When an In atom (bonded to 6 O; 3.04 Å from the defect) at interstitial H (charge +1; as a hydroxyl; nearest metals Zn at 2.4 Å, Ga at 2.5 Å, Ga at 2.5 Å, In at 2.6 Å and In at 3.0 Å) in low-density a-InGaZnO₄ (ρ = 5.53 g/cm³) is calculated with r²SCAN (remark: such values missed their lab check, which had only other elements; a learned potential made the glass), the ¹¹⁵In quadrupole coupling C_Q (eQV_zz/h) is 145 MHz and the EFG asymmetry parameter η is 0.44.
When the gas-phase reaction SeH(NEtMe) → SeH(NHMe) + C2H4 is calculated with ωB97M-V//PBE0-D3(BJ) (remark: not checked against measurements), the HTS − H_reactants at 298 K, single step is 281.2 kJ/mol, the single-step barrier height in Gibbs free energy at 298 K and 1 bar is 281 kJ/mol, the single-step barrier height in Gibbs free energy at 500 K and 1 bar is 281 kJ/mol and the single-step barrier height in Gibbs free energy at 700 K and 1 bar is 280 kJ/mol.
When one NO molecule in fluorosilicate glass (SiOF) with 7% F (modelled as Si36F8O68) (at one cell's bottleneck, in a ring of 9 Si and 9 O atoms, centred 1.58 Å from the nearest atom of the undisturbed glass, closest contact N to F 2.38 Å) is calculated with r2SCAN+rVV10 (remark: not checked against measurements; the glass is a bond-switching model; the search can miss sites where the gas takes an electron or reacts; a lower path may be missing), the energy barrier for permeation from the gas phase to the highest saddle point on the most favourable path through the glass is 0.59 eV, the activation energy for diffusion, from the most stable site to the top of the easiest path through the glass is 0.93 eV and the zero-point energy correction to the permeation barrier is 0.05 eV.
When an I-on-S substitution in molybdenite (MoS₂) (P6₃/mmc) is calculated with r2SCAN+rVV10 with HSE06 band edges (remark: this method missed its lab check), the max. stable charge state q is 1 e and the lowest stable net charge is -1 e.
When the Ta(001)/Pca2_1-Hf₀.₅Zr₀.₅O₂(001)/Ta(001) junction in short circuit (8 cation planes thick, ordered alloy, bcc Ta strained to fit the film, abrupt single-domain model, polarization counted from cubic fluorite, planes counted from the interface that the polarization points away from) is calculated with r2SCAN+rVV10 (remark: not checked against measurements), the average cation Bader charge in cation layer 1 is 2.41 e, the average cation Bader charge in cation layer 2 is 2.67 e, the average cation Bader charge in cation layer 3 is 2.67 e, the average cation Bader charge in cation layer 4 is 2.67 e, the average cation Bader charge in cation layer 5 is 2.67 e and the average cation Bader charge in cation layer 6 is 2.67 e.
When wurtzite ZnO with 4.17% of the anions replaced by S (Zn₄₈O₄₆S₂ supercell, zero stress) is calculated with r2SCAN+rVV10, the average Z*_Born(Zn) for directions perpendicular to c is 2.09 e, the mean BEC of Zn along c is 2.15 e, the average Z*_Born(O) for directions perpendicular to c is -2.11 e, the mean BEC of O along c is -2.16 e, the average Z*_Born(S) for directions perpendicular to c is -1.47 e and the mean BEC of S along c is -1.86 e.
We ran r2SCAN+rVV10 on a full inhibitor layer of trimethylamine (bound by NMe3 → C3H8N* + ½ H2) on clean TiN(100) surface (1.78 nm² periodic slab, molecular surface concentration 2.8 nm⁻²) (remark: its electronic state is in doubt; this layer may not form) and found that its work function (WF) is 2.64 eV.
When the gas-phase dissociative ionization e⁻ + SiMe2(tBu) → SiMe(tBu)⁺ + CH3 + 2 e⁻ is calculated with PBE0-D3(BJ)//ωB97X-D3(BJ) (remark: not checked against measurements), the reaction threshold energy from thermochemistry at 0 K is 10.03 eV.
When a Si-on-Te substitution in α-MoTe₂ is calculated with DD-RSH-CAM, the max. stable charge state q is 0.00 e.
We ran PBE0-D3(BJ)//ωB97X-D3(BJ) on the gas-phase ion-pair formation e⁻ + CH2NMe2 → CH3N(CH)CH3⁺ + H⁻ + e⁻ (parent molecule: dimethylaminomethyl radical) (remark: not checked against measurements) and found that its reaction threshold energy from thermochemistry at 0 K is 9.87 eV.
When CH2F2 adsorbed on Rh(111) is calculated with rev-vdW-DF2 (remark: this method missed its lab check), the adsorption energy E_ads (negative = bound) is -0.22 eV and the formation energy taking HF(g), CH₄(g) and H₂(g) as reference states is 1.48 eV.
When the gas-phase dissociative electron attachment e⁻ + InH2Et → InHEt + H⁻ is calculated with r2SCAN-D4//ωB97X-D3(BJ) (remark: not checked against measurements), the reaction threshold energy from thermochemistry at 0 K is 2.20 eV.
When the gas-phase dissociative electron attachment e⁻ + MoO2(OMe)2 → MoO2(OMe) + OCH3⁻ is calculated with ωB97M-V//ωB97X-D3(BJ) (remark: not checked against measurements), the reaction threshold energy from thermochemistry at 0 K is 2.56 eV.
When the gas-phase reaction La(dmamp)3 → La(dmamp)2 + dmamp (dmamp: 1-dimethylamino-2-methyl-2-propoxo) is calculated with PBE0-D3(BJ), the length of the La-O bond to the dissociating ligand before dissociation is 2.240 Å, the length of the La-N bond to the dissociating ligand before dissociation is 2.843 Å, the Σ(Wiberg-Mayer bond orders) to the leaving ligand is 1.00, the Q_Bader(L), L = leaving ligand, reactant geometry is -0.73 e and the electronic dissociation energy to frozen fragments is 542 kJ/mol.
When the gas-phase reaction Ta(NtBu)(OtBu)3 → Ta(NtBu)(OH)(OtBu)2 + Me2C=CH2 is calculated with transition-state theory on PBE0-D3(BJ) (remark: not checked against measurements), the log10[k∞(200 °C)/s⁻¹] is -11.2, the log10[k∞(300 °C)/s⁻¹] is -6.7 and the log10[k∞(400 °C)/s⁻¹] is -3.5.
When the surface step RhF₅* + AlH₃F* → RhHF₅* + AlH₂F* on the Al/Rh-terminated (110) face of RhAl is calculated with harmonic transition-state theory on r2SCAN+rVV10//rev-vdW-DF2 (remark: the same calculation in rev-vdW-DF2 missed its lab check on barriers; the surface itself rearranges; only an estimate, as no saddle converged; further bonds break past the saddle), the log10 of the site-normalized backward rate constant in s⁻¹ at unit coverages, 300 °C is 13.1.